First-principles data

Within B3LYP-D4/C-PCM with no outer waters, [Ru(C4H4O6)(H2O)4]⁺ in aqueous solution (octahedral, doublet, ligand bound by 1 alcohol O and 1 carboxyl O, protonated at alcohol O and carboxyl O; ligand, in any protonation state: L-tartrate) is found to have a bond length from Ru to the ligand's alcohol O of 1.917 Å, a bond length from Ru to the ligand's carboxyl O of 2.042 Å, a shortest bond length from Ru to water of 2.062 Å and a longest bond length from Ru to water of 2.138 Å.
Within B3LYP-D4/C-PCM with no outer waters, [Ru(C6H6O7)(H2O)4]⁺ in aqueous solution (octahedral, doublet, ligand bound by 1 alcohol O and 1 carboxyl O, protonated at carboxyl O ×2; ligand, in any protonation state: citrate) is found to have a bond length from Ru to the ligand's alcohol O of 1.915 Å, a bond length from Ru to the ligand's carboxyl O of 2.042 Å, a shortest bond length from Ru to water of 2.052 Å and a longest bond length from Ru to water of 2.140 Å.